Calculated properties

Formula; Space group; System; Theory; Remark; Formation energy [eV]
AlGaAs2; #156; neutral gallium-site vacancy (site 1 of 3), 48-atom cell, chemical potentials of the pure elements; r²SCAN; doubtful; 3.7
Cu4TiMg; #123; neutral magnesium-on-titanium antisite defect, 24-atom cell, chemical potentials of the pure elements; PET-OMat-S (machine-learned potential); -; 0.2